Simulation summary

5-layer stack of MoS2 in AbA BcB CbC BaB AbA stacking, registry given bottom first, anions in caps by rev-vdW-DF2 (remark: not checked against measurements) -> interlayer distance between the facing atomic planes of layers 1 and 2 from the bottom 3.017 Å, interlayer distance between the facing atomic planes of layers 2 and 3 from the bottom 3.040 Å, interlayer distance between the facing atomic planes of layers 3 and 4 from the bottom 3.017 Å, interlayer distance between the facing atomic planes of layers 4 and 5 from the bottom 3.041 Å
5-layer stack of BN in Ab Ca Ab Bc Ca stacking, registry given bottom first, anions in caps by LDA (remark: not checked against measurements) -> interlayer distance between the facing atomic planes of layers 1 and 2 from the bottom 3.224 Å, interlayer distance between the facing atomic planes of layers 2 and 3 from the bottom 3.229 Å, interlayer distance between the facing atomic planes of layers 3 and 4 from the bottom 3.233 Å, interlayer distance between the facing atomic planes of layers 4 and 5 from the bottom 3.228 Å
a 6-layer stack of MoSe2 in AbA BcB CaC AbA BcB CaC stacking, sites lettered from the bottom, anions in capitals by LDA (remark: not checked against measurements) -> interlayer distance between the facing atomic planes of layers 1 and 2 from the bottom 3.036 Å, interlayer distance between the facing atomic planes of layers 2 and 3 from the bottom 3.045 Å, interlayer distance between the facing atomic planes of layers 3 and 4 from the bottom 3.047 Å, interlayer distance between the facing atomic planes of layers 4 and 5 from the bottom 3.045 Å, interlayer distance between the facing atomic planes of layers 5 and 6 from the bottom 3.036 Å
a 5-layer stack of WS2 in AbA CaC AbA BaB AbA stacking, sites lettered from the bottom, anions in capitals by rev-vdW-DF2 (remark: not checked against measurements) -> interlayer distance between the facing atomic planes of layers 1 and 2 from the bottom 3.051 Å, interlayer distance between the facing atomic planes of layers 2 and 3 from the bottom 3.050 Å, interlayer distance between the facing atomic planes of layers 3 and 4 from the bottom 3.055 Å, interlayer distance between the facing atomic planes of layers 4 and 5 from the bottom 3.056 Å
5-layer stack of WSe2 in AbA CaC BcB CaC AbA stacking, registry given bottom first, anions in caps by rev-vdW-DF2 (remark: not checked against measurements) -> interlayer distance between the facing atomic planes of layers 1 and 2 from the bottom 3.185 Å, interlayer distance between the facing atomic planes of layers 2 and 3 from the bottom 3.186 Å, interlayer distance between the facing atomic planes of layers 3 and 4 from the bottom 3.186 Å, interlayer distance between the facing atomic planes of layers 4 and 5 from the bottom 3.185 Å
a stack of α-In2Se3 (fourfold side down), α-In2Se3 (fourfold side up) and α-In2Se3 (fourfold side down) (bottom to top) in AbBcA BcAaB AbBcA stacking, sites lettered from the bottom, anions in capitals by LDA (remark: not checked against measurements) -> interlayer distance between the facing atomic planes of layers 1 and 2 from the bottom 2.677 Å, interlayer distance between the facing atomic planes of layers 2 and 3 from the bottom 2.961 Å
a stack of WS2, MoS2 and WS2 (bottom to top) in AbA BaB AbA stacking, sites lettered from the bottom, anions in capitals, strained to a common lattice by rev-vdW-DF2 (remark: not checked against measurements) -> interlayer distance between the facing atomic planes of layers 1 and 2 from the bottom 3.052 Å, interlayer distance between the facing atomic planes of layers 2 and 3 from the bottom 3.052 Å
a 4-layer stack of GaSe in AbbA BccB CaaC AbbA stacking, sites lettered from the bottom, anions in capitals by r²SCAN+rVV10 -> interlayer distance between the facing atomic planes of layers 1 and 2 from the bottom 3.306 Å, interlayer distance between the facing atomic planes of layers 2 and 3 from the bottom 3.300 Å, interlayer distance between the facing atomic planes of layers 3 and 4 from the bottom 3.306 Å
an 8-layer stack of H-MoTe2 in AbA BcB CaC AbA BcB CaC AbA BcB stacking, sites lettered from the bottom, anions in capitals by LDA (remark: not checked against measurements) -> interlayer distance between the facing atomic planes of layers 1 and 2 from the bottom 3.332 Å, interlayer distance between the facing atomic planes of layers 2 and 3 from the bottom 3.336 Å, interlayer distance between the facing atomic planes of layers 3 and 4 from the bottom 3.335 Å, interlayer distance between the facing atomic planes of layers 4 and 5 from the bottom 3.335 Å, interlayer distance between the facing atomic planes of layers 5 and 6 from the bottom 3.335 Å, interlayer distance between the facing atomic planes of layers 6 and 7 from the bottom 3.336 Å
MoSe$_2$-WSe$_2$-MoSe$_2$ sandwich structure with AbA-CaC-AcA stacking order from bottom to top, site letters run upward, cations lowercase and anions uppercase, layers constrained to equal in-plane lattice constants by r²SCAN+rVV10 (remark: not checked against measurements) -> interlayer distance between the facing atomic planes of layers 1 and 2 from the bottom 3.265 Å, interlayer distance between the facing atomic planes of layers 2 and 3 from the bottom 3.261 Å
a 5-layer stack of InSe in AbbA BccB CaaC AbbA BccB stacking, sites lettered from the bottom, anions in capitals by r²SCAN+rVV10 -> interlayer distance between the facing atomic planes of layers 1 and 2 from the bottom 3.119 Å, interlayer distance between the facing atomic planes of layers 2 and 3 from the bottom 3.110 Å, interlayer distance between the facing atomic planes of layers 3 and 4 from the bottom 3.110 Å, interlayer distance between the facing atomic planes of layers 4 and 5 from the bottom 3.121 Å
3-layer stack of WSi2N4 in AbBcBbA BcCaCcB CbBaBbC stacking, registry given bottom first, anions in caps by optB86b-vdW (remark: not checked against measurements) -> interlayer distance between the facing atomic planes of layers 1 and 2 from the bottom 2.990 Å, interlayer distance between the facing atomic planes of layers 2 and 3 from the bottom 2.886 Å